Calculated properties

crystal & space group & case & theory & remark & result \\
\hline
melilite-type Sr2ZnGe2OS6 & - & neutral O vacancy defect (Vac(O)), oxygen-rich environment & r²SCAN & - & E_f (unrelaxed) 4.36 eV; total magnetic moment change ΔM 0.0 μB \\
Ni2SbTe2 & P63/mmc & neutral Te vacancy, Te-rich & r2SCAN+rVV10 & - & E_f (unrelaxed) 2.12 eV; total magnetic moment change ΔM 0.0 μB \\
BiMg2O2(PO4) & Cmcm & neutral Mg vacancy, Mg-rich & r²SCAN & - & E_f (unrelaxed) 10.45 eV; total magnetic moment change ΔM 0.0 μB \\
Ge1 Ni2 Si1 & Pmn21, orthorhombic & neutral Ni vacancy defect (Vac(Ni)), 2a position, fractional coordinates 0, 0.23, 0, nickel-rich environment & r²SCAN & - & E_f (unrelaxed) 1.87 eV; total magnetic moment change ΔM 0.0 μB \\
Al4 As4 Cd1 S1 & R3m, rhombohedral & neutral Al vacancy defect (Vac(Al)), 3a position, fractional coordinates 0, 0, 0.2, aluminum-rich environment & r²SCAN & - & E_f (unrelaxed) 4.65 eV; total magnetic moment change ΔM 3 μB \\
Ag1 Ba1 F6 & P-1, triclinic & neutral Ag vacancy defect (Vac(Ag)), silver-rich environment & r²SCAN & - & E_f (unrelaxed) 9.00 eV; total magnetic moment change ΔM 1 μB \\
B2 MnRh & - & neutral Rh vacancy defect (Vac(Rh)), rhodium-rich environment & r²SCAN & - & E_f (unrelaxed) 1.60 eV; total magnetic moment change ΔM 0.4 μB \\
Ga2 La1 Pd2 Y1 & P-3m1, trigonal & neutral Ga vacancy defect (Vac(Ga)), gallium-rich environment & r²SCAN & - & E_f (unrelaxed) 1.81 eV; total magnetic moment change ΔM 0.0 μB \\
Ac4 Pt1 Se3 & Cmmm, orthorhombic & neutral Se vacancy defect (Vac(Se)), 2b site (0.5, 0, 0), under Se-rich conditions & r2SCAN+rVV10 & - & E_f (unrelaxed) 4.91 eV; total magnetic moment change ΔM 0.0 μB \\
Ge10 Sc11 & I4/mmm, tetragonal & neutral Sc vacancy defect (Vac(Sc)), Wyckoff position 16n (0, 0.33, 0.4), Sc-rich limit & r²SCAN & - & E_f (unrelaxed) 2.79 eV; total magnetic moment change ΔM 0.0 μB \\
Hf1 Rh1 Ru1 Sn1 & F-43m, cubic & neutral Ru vacancy defect (Vac(Ru)), ruthenium-rich environment & r²SCAN & - & E_f (unrelaxed) 0.33 eV \\
Co1 Er1 Si2 & Cmcm, orthorhombic & neutral Co vacancy defect (Vac(Co)), cobalt-rich environment & r²SCAN & - & E_f (unrelaxed) 1.41 eV; change in total magnetic moment excluding 4f moments 0.0 μB \\
Cl2 Hg3 Te2 & I213, cubic & neutral Te vacancy defect (Vac(Te)), tellurium-rich environment & r2SCAN+rVV10 & - & E_f (unrelaxed) 3.20 eV; total magnetic moment change ΔM 0.0 μB \\
As1 Ba1 F1 Mn1 & P4/nmm, tetragonal & neutral Mn vacancy defect (Vac(Mn)), manganese-rich environment & r²SCAN & - & E_f (unrelaxed) 2.69 eV; total magnetic moment change ΔM 3 μB \\
Ga4 Sb2 Sn1 Te1 & I-42m, tetragonal & neutral Sb vacancy defect (Vac(Sb)), antimony-rich environment & r2SCAN+rVV10 & ends as Ga on Sb's site beside a vacancy of Ga & E_f (unrelaxed) 3.79 eV \\
Co1 Mn7 & Im-3m, cubic & neutral Mn vacancy defect (Vac(Mn)), 6b site (0, 0.5, 0.5), under Mn-rich conditions & r²SCAN & - & E_f (unrelaxed) 1.59 eV; total magnetic moment change ΔM 3.3 μB \\
Fe2MnAl & I4mm & neutral Mn vacancy, Mn-rich & r²SCAN & - & E_f (unrelaxed) 1.57 eV; total magnetic moment change ΔM 3.4 μB \\
Al4 Cd1 S1 Sb4 & R3m, rhombohedral & neutral Al vacancy defect (Vac(Al)), 3a position, fractional coordinates 0, 0, 0.79, aluminum-rich environment & r2SCAN+rVV10 & - & E_f (unrelaxed) 3.55 eV \\
La2 O4 Se1 Si1 & Pbcm, orthorhombic & neutral O vacancy defect (Vac(O)), Wyckoff 8e, x = 0.23, y = 0.58, z = 0.03, oxygen-rich growth conditions & r²SCAN & - & E_f (unrelaxed) 6.21 eV; total magnetic moment change ΔM 0.0 μB \\
Ge1 Ni1 Ta1 & Pnma, orthorhombic & neutral Ta vacancy defect (Vac(Ta)), tantalum-rich environment & r²SCAN & - & E_f (unrelaxed) 2.45 eV; total magnetic moment change ΔM 0.0 μB \\
Fe5SiB2 & I4/mcm & neutral Fe vacancy, site 16l at 0.17 0.67 0.14, Fe-rich & r²SCAN & - & E_f (unrelaxed) 1.99 eV; total magnetic moment change ΔM -3.2 μB \\
Al9 Fe2 & P21/c, monoclinic & neutral Al vacancy defect (Vac(Al)), 2a position, fractional coordinates 0, 0, 0, aluminum-rich environment & r²SCAN & - & E_f (unrelaxed) 1.93 eV; total magnetic moment change ΔM 1.5 μB \\
Cs2 S1 Se2 Sn1 & C2/m, monoclinic & neutral Cs vacancy defect (Vac(Cs)), 4i site at (0.3, 0, 0.18), Cs-rich conditions & r2SCAN+rVV10 & - & E_f (unrelaxed) 4.50 eV; total magnetic moment change ΔM 0.8 μB \\
Ti4ON3 & Pm-3m & neutral O vacancy, O-rich & r²SCAN & - & E_f (unrelaxed) 4.72 eV; total magnetic moment change ΔM 0.0 μB \\